DFT results

We ran GGA-PBEsol on rock-salt ZnO (Fm-3m) and found that its mean electronic relative permittivity is 5.426, its long-wavelength refractive index (mean over directions) is 2.329 and its birefringence (extraordinary less ordinary index) is 0.000. When ZnO (wurtzite, P63mc) is measured, the electronic permittivity is 3.75 and the refractive index is 2.029 (300 K, one of two principal indices). When ZnO (zincite, P63mc) is measured, the size of the birefringence is 0.016 (at 589 nm, uniaxial positive). We ran WC on a (10-10) slab of hexagonal zirconium nitride (P6_3/mmc) (thickness t = 5.5 Å) and found that its surface energy is 2.41 J/m².